formula, space group, system, functional, isotropic part of the surface stress tensor (positive for tension) [N/m]
hcp silver, -, "(0001) face, Ag-terminated, with Ag beneath", r2SCAN, 0.9
PtAgB, R-3m, "(0001) surface, ending in Ag over Pt", r2SCAN, 0.1
GdCoSi, P4/nmm, "(001) surface, ending in Gd over Si", r2SCAN, 0.7
trimanganese silicide, Pmmn, "(001) face, terminated by 2 Mn, with Si beneath", r2SCAN, 0.3
ErRh3Si2, Imma, "(101) surface, ending in half a plane of Rh over 2 Si", r2SCAN, 1.7
Ni5O4(AsO4)2, C2/m, "(110) surface, ending in O over O", r2SCAN, 1.8
SnCuEr, P6_3/mmc, "(21-30) face, terminated by Cu (out of CuSn), with Sn (out of CuSn) and 2 Er beneath", r2SCAN, 0.4
FeGaAl, Pmmm, "(001) surface, ending in half a plane of Al over FeGa", r2SCAN, 1.1